Task: estimate the DFT (PBEsol) result for Na$_2$AgAuS$_2$ (sodium silver gold sulfide) (#15).
Answer: magnetization M 0.00 μ_B/atom

Task: estimate the r²SCAN+U+rVV10 result for MnBr$_2$ (manganese bromide) (#122).
Answer: magnetization M 0.00 μ_B/atom

Task: estimate the r²SCAN+U result for Fe$_3$(PO$_4$)$_2$ (#61).
Answer: magnetization M 0.00 μ_B/atom

Task: estimate the DFT (PBE) result for CrV$_2$N$_3$ (chromium vanadium nitride) (#166).
Answer: magnetization M 0.00 μ_B/atom

Q: What does r2SCAN meta-GGA give for La$_2$CuNiO$_6$ (lanthanum copper nickel oxide) (#148)?
A: The magnetization M is 0.10 μ_B/atom.

Q: What does r²SCAN+rVV10 give for CsKAg$_2$Cl$_4$ (cesium potassium silver chloride) (#82)?
A: The magnetization M is 0.00 μ_B/atom.

Q: What does r2SCAN meta-GGA give for γ-MnP$_4$?
A: The magnetization M is 0.00 μ_B/atom.

Q: What does HSEsol give for YInS2 (R-3m)?
A: The magnetization M is 0.00 μ_B/atom.

Q: What does DFT (PBE) give for EuSiF6 (R-3)?
A: The magnetization M is 0.88 μ_B/atom.

Task: estimate the HSEsol result for K$_2$Hg$_6$S$_7$ (potassium mercury sulfide) (#113).
Answer: magnetization M 0.00 μ_B/atom

Q: What does r2SCAN meta-GGA give for intermetallic CaAu (#221)?
A: The magnetization M is 0.00 μ_B/atom.

Q: What does r2SCAN meta-GGA give for NbWO$_4$ (niobium tungsten oxide) (#4)?
A: The magnetization M is 0.00 μ_B/atom.

Task: estimate the DFT (PBE) result for Pa2UMo (Fm-3m).
Answer: magnetization M 0.71 μ_B/atom

Task: estimate the r2SCAN meta-GGA result for BaAcCu$_2$O$_5$ (barium actinium copper oxide) (#123) (remark: the magnetic order is undecided).
Answer: magnetization M 0.00 μ_B/atom

Q: What does r²SCAN+rVV10 give for YO(OH) (Pca21)?
A: The magnetization M is 0.00 μ_B/atom.

Task: estimate the r2SCAN meta-GGA result for Li$_2$ZnGe (lithium zinc germanide) (#59).
Answer: magnetization M 0.00 μ_B/atom

Task: estimate the r²SCAN+D4 result for PH$_2$F$_3$ (#8).
Answer: magnetization M 0.00 μ_B/atom

Q: What does r2SCAN meta-GGA give for intermetallic Sc$_2$RhAl$_3$ (#63)?
A: The magnetization M is 0.00 μ_B/atom.

Q: What does r2SCAN meta-GGA give for NiAs-type VP?
A: The magnetization M is 0.00 μ_B/atom.

Task: estimate the r²SCAN+D4 result for BHF$_2$ (#92).
Answer: magnetization M 0.00 μ_B/atom

Q: What does r²SCAN+D4 give for LiScSe$_2$ (lithium scandium selenide) (#74)?
A: The magnetization M is 0.00 μ_B/atom.

Task: estimate the r²SCANh result for SrAcCuH$_6$ (strontium actinium copper hydride) (#107).
Answer: magnetization M 0.00 μ_B/atom

Q: What does r2SCAN meta-GGA give for intermetallic NaZn$_2$InSn (#129)?
A: The magnetization M is 0.00 μ_B/atom.

Task: estimate the rev-vdW-DF2 result for PSI (P21/c).
Answer: magnetization M 0.00 μ_B/atom

Q: What does r2SCAN meta-GGA give for CoSbAs (#9)?
A: The magnetization M is 0.00 μ_B/atom.

Q: What does r2SCAN meta-GGA give for Cu2ZnTiS4 (P-42m)?
A: The magnetization M is 0.00 μ_B/atom.

Task: estimate the DFT (PBE) result for orthorhombic LiInS$_2$.
Answer: magnetization M 0.00 μ_B/atom

Q: What does r2SCAN meta-GGA give for CaSnF6 (R-3)?
A: The magnetization M is 0.00 μ_B/atom.

Task: estimate the r2SCAN meta-GGA result for Li$_2$TiN$_2$ (lithium titanium nitride) (#164).
Answer: magnetization M 0.00 μ_B/atom

Task: estimate the r2SCAN meta-GGA result for Sr$_4$Cu$_3$ScO$_8$ (strontium copper scandium oxide) (#128).
Answer: magnetization M 0.00 μ_B/atom

Q: What does r2SCAN meta-GGA give for Rb$_2$TaNbO$_6$ (rubidium tantalum niobium oxide) (#99)?
A: The magnetization M is 0.00 μ_B/atom.

Q: What does r2SCAN meta-GGA give for CrVTe$_2$I (#62)?
A: The magnetization M is 1.20 μ_B/atom.